Crystal & Symmetry & Theory & Remark & Enthalpy of formation [eV atom⁻¹] \\
\hline
Sc2NiAs & Amm2 & DFT (PBEsol) & - & -0.95 \\
Na2LaSbTe2S2 & P2/m, no. 10 & r2SCAN meta-GGA & - & -1.24 \\
Ca2Nb4IrPt3 & Amm2, no. 38 & DFT (PBEsol) & - & -0.35 \\
Cr2GaC (chromium gallium carbide) & R3m, no. 160 & HSE06 hybrid DFT & doubtful: it includes the strain energy of another functional's geometry & 0.37 \\
Sc3Au2AlZn3 & Cm, no. 8 & HSE06 hybrid DFT & doubtful: it includes the strain energy of another functional's geometry & -0.61 \\
CaSn3GeO9 & C2, no. 5 & DFT (PBEsol) & - & -1.81 \\
PdAu3In2 & C2/m, no. 12 & HSE06 hybrid DFT & doubtful: it includes the strain energy of another functional's geometry & -0.26 \\
Lu3ScGe4 & Cm, no. 8 & PET-OMat-S (machine-learned potential) & - & -0.81 \\
Y3ScIn4 & P4/mmm & DFT (PBEsol) & - & -0.54 \\
Mg4Pd5Au & P4/mmm, no. 123 & SG4 & doubtful: it includes the strain energy of another functional's geometry & -0.57 \\
Zr2Nb2CN & P4mm, no. 99 & HSE06 hybrid DFT & - & -0.71 \\
Sc4AsTe4 & C2/m, no. 12 & HSE06 hybrid DFT & doubtful: it includes the strain energy of another functional's geometry & -1.49 \\